First-principles data

Ti3Mo5 [Cmmm]
functional: r²SCAN
a-axis length: 6.309 Å
b-axis length: 8.870 Å
c-axis length: 4.481 Å
ρ: 8.256 g/cm^3
mean NN distance: 2.720 Å
closest interatomic contact involving molybdenum: 2.718 Å